{"formula": "tetragonal MoV2WO10", "sg": "P-4", "case": "isolated sheet, 1L nanosheet", "xc": "PBE+D3(BJ)", "mean NN distance [Å]": 1.719, "separation of the outermost nuclei along the surface normal [Å]": 6.396, "lattice parameter a [Å]": 6.519}